Calculated properties

Crystal, Space group, System, Functional, Remark, Result
BaZnGe3, I4mm, -, DFT-r2SCAN, -, volume 22.6 Å³/atom
Fe3Al2Si, P6_3/mmc, "(10-10) face, 8.3 Å film", DFT-HSE06, -, theoretical band gap 0.00 eV
In8Se5S3, Cm, -, rev-vdW-DF2, -, volume 28.9 Å³/atom
Nb5Te4, I4/m, "Zn_Nb (12-fold site), 1 in 25", DFT-PBEsol, doubtful: it relaxed to a cell whose proportions differ from the given one's by over 8%, substitution energy 1.47 eV
Sc6As5Se, C2/m, -, DFT-r2SCAN, -, volume 20.5 Å³/atom
Ag6SnSO8, I41/amd, -, MACE-MPA-0 (machine-learned potential), -, elastic constant C44 19.99 GPa; highest zone-centre vibration of the computed cell 956.9 cm⁻¹; Poisson's ratio (Hill average) 0.350; longitudinal speed of sound in a polycrystal 3.537 km/s; transverse speed of sound in a polycrystal 1.698 km/s; elastic Debye temperature 229.0 K
CdHg3Te4, R3m, "(11-20) face, 6.9 Å film", DFT-PBEsol, -, surface energy 0.21 J/m2
orange mercuric iodide, I4_1/amd, "ultrathin sheet, 1 layer", HSE06+D3, -, mean distance to the nearest neighbour 2.818 Å; height between the outermost atoms 6.633 Å; lattice constant a 8.884 Å
Ti5AuIn4, P4/mmm, -, DFT-r2SCAN, -, density of states within about 0.2 eV of the Fermi level 0.784 states/eV per atom
YNi3Cu2, P6/mmm, "Al_Ni, 1 in 18", DFT-PBEsol, -, lattice constant a 4.901 Å; lattice constant c 3.920 Å; mean distance from the doped site to its 8 nearest neighbours 2.437 Å; change in volume per atom 0.904 %
SrAlSi2, P-3m1, -, WC, doubtful: it includes the strain energy of another functional's geometry, formation energy -0.39 eV/atom
Ni6InSn, P4/mmm, "V_Ni^0 (next to 4 In and 8 Ni), 32-atom cell", DFT-r2SCAN, doubtful, net spin moment of the cell 4.301 μB